Calculated properties

formula; symmetry; case; theory; remark; result
Mo(110) without adsorbates; -; one impact of a neutral 25 eV Kr atom, impact along the surface normal, target point offset 0.1 Å from the highest Mo, initial lateral distances 0.10 Å to top Mo and 1.47 Å to subsurface Mo (2.1 Å deep), substrate temperature 0 K, at the time of maximum force on the incident particle; r2SCAN molecular dynamics; one trajectory, not a mean; "F_net on the projectile 52.4 eV/Å; r_NN(projectile–Mo) 1.69 Å; vertical distance of the projectile below the host's top atom (negative above it) -1.52 Å; projectile's kinetic energy 3.68 eV"
clean monoclinic ZrO₂(1̄11); -; ordered monolayer of the amine C6H7N (R-NH2 → RNH2*, R = phenyl), surface density 2.25 molecules per nm², 1 in each cell; rev-vdW-DF2; not checked against measurements; "per-molecule reaction energy ΔE_r (from the uncoated surface and gaseous reactant, ΔE_r < 0 favorable) -1.54 eV; energy change per unit area on reaction of the gas with the uncoated surface (negative if energy is released) -3.5 eV/nm²"
reaction of Si(CH₃)(OCH₃)₃ with CH₃OH to form Si(OCH₃)₄ and CH₄ in the gas phase; -; -; ωB97X-D3(BJ); -; "activation entropy ΔS‡ at 298 K and 1 bar for the singlet pathway from isolated reactants -195.0 J/(mol K); ΔZPE‡ (singlet, relative to separated reactants) -2.5 kJ mol⁻¹"
hexagonal La2O3; P-3m1; Co on La's site, charge -1, spin 3/2, about C3v symmetry, nucleus: La with 7 O at 2.37 to 2.84 Å, 3.92 Å from the atom with the most spin, mean of 6 alike; hybrid DFT (HSE06); "hardly checked against measurements for such a metal; the isotropic part lacks core polarization"; "A_iso(¹³⁹La) 2.20 MHz; lanthanum-139 axial hyperfine parameter b (with A∥ = a + 2b) 0.31 MHz"
non-crystalline Al₂O₃ carrying 7.2 fluorine atoms per nm² of surface; -; "surface Al atom (bonded to 2 F and O, and to F of the adsorbate; level with the adsorbate-free surface's top heavy atom) beside reacted CF2 (split into CF (on Al and O) and F (on Al)), θ = 0.90 nm⁻²"; r2SCAN ΔSCF on r2SCAN+rVV10 geometries; "its lab check passed, but had no case like this; one small patch, and a learned potential made the glass; the surface is metastable, as it has a lower form; other products may be lower"; "ΔBE(Al 2p3/2) vs. the substrate peak 0.12 eV; initial-state contribution to the substrate-referenced aluminum 2p3/2 binding-energy shift -0.83 eV; Al 2p3/2 XPS shift due to final-state effects, measured from the substrate's own peak 0.95 eV"
4H-SiC; -; substitutional magnesium on the silicon site next to substitutional titanium on the silicon site, lowest-energy configuration for each charge state; DD-r2SCAN; "the spin is unsure; not checked against measurements"; "Ω_rel at q = 0 12.8 Å³; slope of the defect formation energy versus biaxial strain in the (001) plane (tensile positive) for charge state 0 -346 meV/%; strain derivative of the defect formation energy for uniaxial stress along [100] (tensile strain positive), charge state 0, minimum over defect orientations -157 meV/%; maximum ∂E_form/∂ε over orientations, uniaxial tension along [100] with lateral relaxation, charge state 0 -117 meV/%"
gaseous Hf(EtCp)(NMe2)2; -; name: bis(dimethylamido)(ethylcyclopentadienyl)hafnium; binary-encounter-Bethe (BEB) theory on G0W0 levels//ωB97X-D3(BJ); not checked against measurements; "total electron-impact ionization cross section at 8 eV 0.911 Å²; total electron-impact ionization cross section at 10 eV 2.67 Å²; total electron-impact ionization cross section at 12 eV 4.74 Å²; total electron-impact ionization cross section at 15 eV 9.16 Å²; total electron-impact ionization cross section at 20 eV 18.2 Å²; total electron-impact ionization cross section at 30 eV 30.7 Å²"
amorphous ternary oxide containing indium and gallium in a mole ratio of 1 to 2; -; "O atom (bonded to 2 In and 2 Ga; 2.90 Å from the defect) at interstitial H (charge -1; as H on metal; nearest metals Ga at 1.7 Å, In at 1.9 Å, Ga at 3.1 Å, Ga at 3.2 Å and In at 3.2 Å)"; DFT (r2SCAN); "not checked against measurements; a learned potential made the glass; usually not the lowest form at this charge; includes a lasting rearrangement of the glass; without the cell's charged background, about 0.2 eV higher per unit of positive charge; with the core hole its sign may differ"; "O 1s BE shift (initial state only) vs. mean O BE of the defect-free film -0.27 eV; initial-state contribution to the O 1s binding energy shift, referenced to the same atom with no defect present 0.04 eV"
gas-phase reaction Mo(N(CH3)2)4 + SiH(NH2)3 → MoH(N(CH3)2)3 + Si(NH2)3(N(CH3)2); -; "second reactant: a molecular model of a hydride on nitride; surface modeled: silicon nitride"; ωB97X-D3(BJ); -; "interatomic distance R(Mo-H) of the newly created bond in the first product 1.69 Å; Mayer bond order of the new Mo-H bond in the first product 0.92; Mo Hirshfeld charge (first product) 0.62 e; length of the newly formed Si–N bond in the second product 1.72 Å; Si-N Mayer BO (bond formed, product 2) 1.11; q(Si) (Hirshfeld, second product) 0.47 e"
amorphous In-Ga-Zn oxide (In:Ga:Zn = 2:3:1); -; "O atom (bonded to 2 In, 1 Ga and 1 Zn; 3.31 Å from the defect) at interstitial H (charge +1; as a hydroxyl; nearest metals Ga at 2.4 Å, Ga at 2.7 Å, Ga at 2.7 Å, Ga at 3.4 Å and In at 3.5 Å)"; HSE06 on r2SCAN geometries; "such values missed their lab check; a learned potential made the glass"; C_Q (e²qQ/h) of ¹⁷O -3.78 MHz
Hf at the coincidence interface of Cu(111) with Si-terminated 3C-SiC(111); -; one solute atom per 0.72 nm², matched at 13:9 surface cells, rotated by 13.9°, SiC strained by -1.4% and -1.4%; DFT (r2SCAN); "not checked against measurements; an idealized interface, with no sites tried inside the SiC; the conductor would break within itself first"; fracture-surface segregation energy of a solute in Cu, from a bulk substitutional site to the Cu fracture surface, negative if bound -0.25 eV
amorphous ternary oxide containing gallium and zinc in a mole ratio of 1 to 2; -; "O atom (neighbours Ga at 1.96 Å (which has 4 O), Zn at 2.02 Å (4 O), Ga at 2.07 Å (4 O), Zn at 2.10 Å (4 O); 2.48 Å from the defect) at an O vacancy (charge +2; the missing O was bonded to 1 Ga and 3 Zn; nearest metals Ga at 2.1 Å, Zn at 2.3 Å, Zn at 2.4 Å, Zn at 2.5 Å and Zn at 3.2 Å)"; LAK ΔSCF on r2SCAN geometries; "not checked against measurements; a learned potential made the glass; without the cell's charged background, about 0.2 eV higher per unit of positive charge"; ΔE_B(O 1s) with respect to the pristine-film O average 0.90 eV
a-InGaZnO₄ (6.9 OH/nm²); -; "band of the skeletal bend at N bonded to two C and Si (mixed with the skeletal bend at SiH2 bonded to N and O; N-Si stretch of SiH2 bonded to N and O; the 2nd highest in wavenumber of 3 such; one mode per cell) at the reacting site before the step O-SiH2(NEt2)* + H2O → O-SiH2(OH)* + HNEt2 (earlier: SiH2(NEt2)2 binds at O-H and loses NEt2 as HNEt2), cell area 1.2 nm²"; r2SCAN+rVV10; "not checked against measurements; one small patch, and a learned potential made the glass"; IR intensity per cell with the field normal to the surface 0.4 km/mol
gas-phase dissociative electron attachment e⁻ + MgCpPh → MgPh⁻ + Cp; -; -; PBE0-D3(BJ)//ωB97X-D3(BJ); not checked against measurements; thermodynamic threshold (T = 0 K) 2.38 eV
amorphous In-Ga-Zn oxide (In:Ga:Zn = 2:1:3); -; O atom (bonded to 2 In, 1 Ga and 1 Zn at 1.94 to 2.42 Å), defect-free, quenched sample 4; r2SCAN with semicore states; "such values missed their lab check; a learned potential made the glass"; C_Q (e²qQ/h) of ¹⁷O 2.06 MHz
TiAl; P4/mmm, tetragonal; L1_0 structure, uniaxial compression along [001], other stresses relaxed; DFT (r2SCAN); -; length of the most stretched Ti–Ti bond at 10% compressive strain 2.924 Å